First-principles data

gaseous GaMe2(OiPr), name: isopropoxodimethylgallium / r²SCAN-D4//ωB97X-D3(BJ) (remark: not checked against measurements) / vertical ionisation energy (VIE) 8.97 eV / first adiabatic ionization energy 8.35 eV / EA_adiab 0.16 eV / vertical detachment energy of the anion 1.05 eV
dissociative electron attachment to gas-phase SeO(OH)2 yielding O⁻ and Se(OH)2 / PBE0-D3(BJ)//ωB97X-D3(BJ) (remark: not checked against measurements) / thermodynamic threshold energy at 0 K 2.70 eV
low-density a-InGaZnO4 (ρ = 4.75 g/cm³), O atom (bonded to 1 In, 1 Ga and 1 Zn at 1.81 to 2.05 Å), defect-free, melt-quenched sample 1 / LAK on r²SCAN geometries (remark: such values missed their lab check; a learned potential made the glass; the sign means little, as η is near 1) / nuclear quadrupole coupling constant C_Q of ¹⁷O -4.58 MHz
a-Si2N2O with mixed termination (1.7 NH2 + 3.4 OH + 3.4 NH per nm²), reaction Ge2H6 → Ge2H5* + H* (with the H going to the surface's N or O, opening one of the surface's Si-N bonds), 1.18 nm² periodic slab model / rev-vdW-DF2//r²SCAN+rVV10 (remark: not checked against measurements; its edge-sharing tetrahedra may be unusually reactive; one patch of a glass that a learned potential made; the slab has a lower form) / reaction energy from the separated reactants to the adsorbed products -0.04 eV
bare Rh(111) slab, C atom (bonded to 2 H and 2 C; one of 2 alike) of intact adsorbed Ru(EtCp)2, adsorbed at a surface density of 1.01 × 10¹⁴ per cm² / r²SCAN ΔSCF on r²SCAN+rVV10 geometries (remark: not checked against measurements; partly dissociated, with a bond stretched by over 18%) / core-level C 1s binding-energy shift (relative to C bonded to 2 H and 2 C in gaseous Ru(EtCp)2, after adding the adsorbate-free surface's work function) -0.36 eV / initial-state part of the C 1s shift (relative to C bonded to 2 H and 2 C in gaseous Ru(EtCp)2, after adding the adsorbate-free surface's work function) 1.41 eV / final-state (screening) part of the C 1s shift (relative to C bonded to 2 H and 2 C in gaseous Ru(EtCp)2, after adding the adsorbate-free surface's work function) -1.77 eV
monoclinic ZrO2, H interstitial next to substitutional F on the O site, charge +1, spin 1/2, on the O site with 3 Zr at a mean 2.09 Å, about C1 symmetry, nucleus: O with 4 Zr at 2.17 to 2.25 Å, 2.21 Å from the atom with the most spin / DD-PBE0 on HSE06 geometries (remark: this charge is never the stable one) / a_iso(¹⁷O) -0.77 MHz / electron–nuclear dipolar coupling constant T for ¹⁷O (A∥ = A_iso + 2T) -3.16 MHz / ¹⁷O quadrupolar coupling constant CQ -0.82 MHz / spin-up minus spin-down electron count in the atom's Voronoi cell 0.041 electrons
isolated neutral Br–Tc atom pair, state: lowest found, ratio: interaction energy / unscreened nuclear repulsion energy / scalar-relativistic r²SCAN (remark: not checked against measurements; r2SCAN's free Tc atom has a configuration that isn't the lowest in CCSD(T)) / Coulomb screening factor for atoms 1.6 Å apart 0.000760 / Coulomb screening factor for atoms 1.8 Å apart 0.000143 / Coulomb screening factor for atoms 2 Å apart -0.000170 / Coulomb screening factor for atoms 2.2 Å apart -0.000314
gas-phase ion-pair formation e⁻ + Ru(PhEt)(dmbd) → Ru(dmbd)⁻ + PhEt⁺ + e⁻, PhEt: ethylbenzene, dmbd: 2,3-dimethylbutadiene / PBE0-D3(BJ)//ωB97X-D3(BJ) (remark: not checked against measurements) / thermodynamic threshold energy at 0 K 11.23 eV
the reaction CH3CCH* → CH2CCH* + H* on Si-terminated TaSi2(10-12) / rev-vdW-DF2 / C–H distance in the transition state, breaking bond 1.66 Å / TS imaginary mode frequency with a frozen slab (absolute value) 736 1/cm / Bader charge on the adsorbate in the transition state (net) -1.99 e / ZPE correction to the forward barrier -0.17 eV
gas-phase dissociative ionization e⁻ + InCl3(NMe3) → InCl2(NMe3)⁺ + Cl + 2 e⁻ / PBE0-D3(BJ)//ωB97X-D3(BJ) (remark: not checked against measurements) / thermodynamic threshold energy at 0 K 10.72 eV
4H-SiC [P63mc], interstitial F next to interstitial O, 4H polytype, charge 0, spin 1/2, about Cs symmetry / DD-PBE0 on HSE06 geometries (remark: this charge is never the stable one) / total spin population on the C atoms 0.80 electrons / total spin population on the F atoms 0.04 electrons / total spin population on the O atoms 0.06 electrons / total spin population on the Si atoms 0.11 electrons
NiRhP [P4/nmm], r²SCAN geometry / LAK + Boltzmann transport with a constant mean free path (remark: not checked against measurements) / transverse orbital magnetoresistance ratio averaged over three axes for field times mean free path of 100 T nm 1.0 % / transverse orbital magnetoresistance ratio averaged over three axes for field times mean free path of 1000 T nm 39 % / longitudinal Lorentz-force magnetoresistance Δρ/ρ0 (three-axis mean, B × mean free path = 100 T nm) 0.94 % / longitudinal Lorentz-force magnetoresistance Δρ/ρ0 (three-axis mean, B × mean free path = 1000 T nm) 23 %
V_O filled by two H in amorphous In-Ga-Zn-O, In:Ga:Zn = 1:3:2 / HISS (remark: a learned potential made the glass; not checked against measurements) / standard deviation over sites of the reaction energy per H for filling the vacancy from H2 gas, charge state 0 empty and 0 filled, Fermi level at the CBM 0.09 eV / standard deviation over sites of the reaction energy per H for filling the vacancy from H2 gas, charge state +2 empty and 0 filled, Fermi level at the CBM 0.33 eV
polar orthorhombic (Pca21) ZrO2 with Y on 6.25% of the cation sites and compensating vacancies on 1.56% of the O sites, (111) film biaxially strained by +2%, one Zr30Y2O63 SQS, P reversal in 32 f.u., lowest path found, path unconstrained / HSE06 on r²SCAN+rVV10 geometries / calculated energy gap (at the transition state) 5.09 eV
gas-phase dissociative ionization e⁻ + BCl(NMe2)2 → B(NMe2)2 + Cl⁺ + 2 e⁻ / r²SCAN-D4//ωB97X-D3(BJ) (remark: not checked against measurements) / thermodynamic threshold energy at 0 K 18.10 eV
Se-site Hf in free-standing 1T-HfSe2 single layer / r²SCAN+rVV10 + spin-orbit coupling (remark: such values missed their lab check) / E(+2/+1) - E_VBM 0.17 eV / E_CBM - E(+2/+1) 0.61 eV / charge-state transition energy E(+2/+1) on the absolute vacuum scale -5.54 eV / E(-1/-2) - E_VBM 1.23 eV / E_CBM - E(-1/-2) -0.45 eV / charge-state transition energy E(-1/-2) on the absolute vacuum scale -4.48 eV